Calculations on the transition state of the gas-phase protolysis Pt(CH3)2(cod) + (CH3)2NNH2 → Pt(CH3N(CH3)NH)(CH3)(cod) + CH4 (singlet path; cod: 1,5-cyclooctadiene) with ωB97X-D3(BJ) yield a H-C distance (forming bond) of 1.42 Å and a H-C Mayer bond order (forming bond) of 0.50.
With r2SCAN with half a core hole, we obtain for an O atom (neighbours Zn at 1.91 Å (which has 5 O), Zn at 1.95 Å (5 O), In at 2.19 Å (6 O), In at 2.49 Å (5 O)) in low-density non-crystalline InGaZnO4 (mass density 5.53 g/cm³) (quenched, defect-free, sample ID 7, 1 eV broadening applied, energy calibrant: measured ZnO peak) (remark: not checked against measurements; a learned potential made the glass) a peak cross-section of the O K-edge absorption (1st of 4 peaks) of 0.89 Mb, a peak cross-section of the O K-edge absorption (2nd of 4 peaks) of 1.00 Mb, a peak cross-section of the O K-edge absorption (3rd of 4 peaks) of 0.65 Mb and a peak cross-section of the O K-edge absorption (4th of 4 peaks) of 0.45 Mb.